DFT results

Al2Co9Ga (#71) was studied in HSE06 (remark: doubtful: the cell isn't fully relaxed), where its ΔEf equals -0.3 eV per atom.
In2Zr (#70) was studied in PBEsol, where its average volume per atom equals 22 Å3/atom.
Within PBEsol, GaMgNi2 (#123) (cell parameters taken from MgPt2Ga) is found to have a ⟨dNN⟩ of 2.713 angstrom and an average Ni-site bond length (12 nearest neighbors) of 2.761 angstrom.
Within SCAN, Ga2PSb (I-42d) (remark: doubtful: it includes the strain energy of another functional's geometry) is found to have a ΔEf of -0.3 eV per atom.